orthorhombic TmGaO3 by DD-RSH-CAM (remark: 4f levels left out) -> offset of the lowest direct gap above the band gap calculated with DD-RSH-CAM 0.00 eV
intermetallic LaCu3Al2 in Cmmm, No. 65 by r²SCAN, from the optical spectrum -> free-carrier plasma frequency ωp 5.00 eV
fcc indium metal, spin-orbit: if heavy by isotropic Eliashberg theory in r²SCAN -> isotropic Eliashberg Tc (r2SCAN, SOC-corrected where applicable) 5.7 K
Er3Cu4Ge4 (erbium copper germanide) in Immm, No. 71 by r2SCAN -> intermediate principal plasma energy normalized to the largest 0.76, solar-weighted absorptance of a planar surface 51 %, visible light transmittance of a film 10 nm thick 27 %, plasmonic quality factor −ε1/ε2 at 633 nm 0.00, power reflection coefficient at 633 nm 48 %, variation of reflectance R with polarisation at 633 nm 2 points
perovskite ScRhO3 by r2SCAN -> high-frequency dielectric constant ε∞ (r2SCAN) 8.33
intermetallic LaY2Co in Pnma, No. 62 by r2SCAN -> largest site-resolved magnetic moment 0.03 μ_B, magnetic polarization J 0.02 T, magnitude of the spin polarization at the Fermi level 46 %
La7Ir5 in C2/m by optB86b-vdW -> V/N 27.4 Å^3/atom
TaRu6Al5 in Cmmm by r2SCAN -> mass per unit volume 9.34 g/cm^3, decomposition energy (negative if stable) -8 meV atom⁻¹, cohesive energy Ec 6.06 eV/atom, DOS at the Fermi level 0.67 per eV per atom
intermetallic ScCu2 in I4/mmm, No. 139 by r²SCAN, from the optical spectrum -> free-carrier plasma frequency ωp 4.69 eV
ScHf3O (scandium hafnium oxide) in Pm-3m, No. 221 by r2SCAN -> shear modulus G 71 GPa, elastic modulus (E) 178 GPa
K2 O12 P4 Sr1 in I-4, No. 82 by r2SCAN -> optical dielectric constant 2.35, wavenumber of the lowest optical phonon at the Γ point 68 cm⁻¹, highest phonon frequency at Γ with the non-analytical term correction 1329 cm⁻¹
intermetallic Sc2RuIn(110) surface in Fm-3m, No. 225 by r2SCAN -> E_vac − EF 3.91 eV
intermetallic Ti3Ir2In3 in P-62m, No. 189 by r2SCAN -> shear modulus G 74 GPa, elastic modulus (E) 192 GPa
magnesium metaborate in P2_1/c, No. 14 by HSE06 -> theoretical Eg^dir 8.18 eV
La2ZnO4 in Pnma by r²SCAN+rVV10 -> largest longitudinal-mode acousto-optic figure of merit 4.28 10⁻¹⁵ s³/kg, maximum Brillouin figure of merit n⁷p²/(ρv) 155.2 10⁻⁹ m² s/kg, pressure derivative of the average refractive index (dn/dP) 5.12 10⁻³ per GPa, maximum stress-optic constant C 10.1 per TPa
YVO4 in I41/amd, (100) surface by r2SCAN -> ionization potential 7.58 eV